DFT results

## indium zinc oxide (amorphous, 1 In per 3 Zn), O atom (bonded to 1 In and 3 Zn; 3.96 Å from the defect) at interstitial H (charge -1; as a hydroxyl; nearest metals Zn at 2.3 Å, Zn at 2.4 Å, Zn at 2.5 Å, Zn at 2.5 Å and Zn at 2.5 Å)
LAK on r2SCAN geometries results
remark: such values missed their lab check; a learned potential made the glass; it may ionize in a larger cell; metals trap two of the electrons, and in HSE06 such forms are almost never as stable as charge +1
¹⁷O NMR quadrupolar coupling parameter C_Q: -2.44 MHz

## indium gallium oxide (amorphous, 2 In per 1 Ga), O atom (bonded to 3 In; 3.04 Å from the defect) at an O vacancy holding one H (charge -1; as H on metal; the missing O was bonded to 1 In and 2 Ga; nearest metals In at 1.5 Å, Ga at 2.1 Å, Ga at 2.1 Å, In at 3.2 Å and Ga at 3.4 Å)
LAK on r2SCAN geometries results
remark: such values missed their lab check; a learned potential made the glass; the structure isn't a minimum in HSE06; it may ionize in a larger cell; metals trap two of the electrons, and in HSE06 such forms are almost never as stable as charge +1
¹⁷O NMR quadrupolar coupling parameter C_Q: 4.20 MHz